[HSE06 hybrid DFT] Nb₂MoNi (space group #225), at the lattice parameters of Nb₂MoRu: spin polarisation near the Fermi level = 3.76 %, largest spin moment on one atom = 1.160 μB
[DFT (PBEsol)] Eu₃SnZnTe₅ (space group #160): spin polarisation near the Fermi level = 93.13 %, largest spin moment on one atom = 6.849 μB
[optB88-vdW] Co3PO7 (space group R3m) (remark: not the ground state): spin polarisation near the Fermi level = -2.23 %, largest spin moment on one atom = 0.478 μB
[r2SCAN meta-GGA] RuAg₆Pd₂ (space group #71), at the lattice parameters of RuPd₂Pt₆: spin polarisation near the Fermi level = -49.88 %
[DFT (PBEsol)] Fe₂S₃ (space group #148): spin polarisation near the Fermi level = -46.12 %, largest spin moment on one atom = 0.862 μB, magnetocrystalline anisotropy (positive for an easy axis) = 0.109 meV/atom, magnetocrystalline anisotropy per volume (positive for an easy axis) = 1.275 MJ/m³, orbital moment of the most magnetic element = 0.049 μB
[r2SCAN meta-GGA] Ag₂Cu₂O₃ (space group #141), under an applied pressure of 3 GPa: spin polarisation near the Fermi level = 10.52 %
[WC] TaRhCoZn (space group #216), (110) in-plane biaxial strain of +2.4% (remark: doubtful: the smearing may have much effect on the result): spin polarisation near the Fermi level = 4.17 %, largest spin moment on one atom = 0.110 μB
[r2SCAN meta-GGA] Co₅Pd₂Ni (space group #160): spin polarisation near the Fermi level = -68.45 %, largest spin moment on one atom = 2.026 μB
[DFT-LDA] ordered Zr₀.₅Ti₀.₅VPd₆ (space group #139) (remark: doubtful: the average over energy may be far from the value at the Fermi level itself, and can even change the other way): spin polarisation near the Fermi level = 66.93 %
[DFT (PBEsol)] UNi4Sn (space group F-43m): spin polarisation near the Fermi level = 50.97 %, largest spin moment on one atom = 1.016 μB
[HSE06 hybrid DFT] TiAg₂Al (space group #123) (remark: doubtful): spin polarisation near the Fermi level = 8.82 %, elastic constant C12 = 59.60 GPa
[r2SCAN meta-GGA] NdAuAl (space group #189): spin polarisation near the Fermi level = 60.69 %, largest spin moment on one atom = 2.912 μB
[MS-B86bl] RbCuScF6 (space group P312): spin polarisation near the Fermi level = -100 %, largest spin moment on one atom = 0.779 μB
[SCAN] PbSrCrSnO₆ (space group #216): spin polarisation near the Fermi level = 100 %, largest spin moment on one atom = 2.032 μB
[r2SCAN meta-GGA] Eu4Sb2O (space group I4/mmm): spin polarisation near the Fermi level = 98.68 %, largest spin moment on one atom = 6.573 μB
[DFT (PBEsol)] ErAgTe2 (space group P-421m), at 2 GPa: spin polarisation near the Fermi level = -79.67 %, largest spin moment on one atom = 2.590 μB